Calculated properties

perovskite CaTiO3 with 5 Zr for Ti in 8 formula units (one quasi-random cell, stress-free) was studied in DFT-LDA (remark: not checked against measurements), where its energy with respect to 0.375 CaTiO₃ + 0.625 CaZrO₃ in their perovskite phases equals 73.1 meV per formula unit.